With PBEsol, we obtain for titanium mononitride (-3.6% [111] uniaxial strain) a lowest zone-center optical phonon frequency (negative if imaginary) of 547.1 cm^-1.
Calculations on ordered MgGe<sub>0.5</sub>Si<sub>0.5</sub>O<sub>3</sub> (#146) with SevenNet-0 (machine-learned potential) yield a polycrystalline shear modulus in the Voigt-Reuss-Hill approximation of 93.68 GPa, an E<sub>Hill</sub> of 238.7 GPa, a c<sub>11</sub> of 357.5 GPa, a c<sub>12</sub> of 140.3 GPa, a c<sub>13</sub> of 78.93 GPa and a c<sub>33</sub> of 293.7 GPa.
Calculations on cubic strontium stannate (#221) (external pressure of 2.5 GPa) with GW (G0W0 from PBE) yield a calculated band-gap energy of 3.3 eV. As measured, SrSnO3 (Pnma) at ambient pressure has a band gap of 4.16 eV.
With PBE, we obtain for TiRu<sub>3</sub>Al<sub>6</sub> (#38) (+2% equibiaxial strain in (010)) an electronic density of states near the Fermi level (within about 0.2 eV) of 0.430 states/eV per atom.
With PBEsol, we obtain for ordered RbCaAs<sub>0.5</sub>Sb<sub>0.5</sub> (#99) an E<sub>form</sub> of -0.8 eV atom⁻¹.
With MACE-MPA-0+D3(BJ) (machine-learned potential), we obtain for cubic pyrochlore calcium pyroniobate (+0.5% equibiaxial strain in (110)) a strain energy of 0.599 meV atom⁻¹ and a mean biaxial stress (tension positive) of 1.438 GPa.
Calculations on Mn<sub>2</sub>Fe<sub>2</sub>Nb<sub>2</sub>O<sub>9</sub> (#165) with PBE+U yield an E<sub>form</sub> of -2.3 eV atom⁻¹.
With LDA, we obtain for WS3 (P-421m) an average volume per atom of 25 Å³ per atom.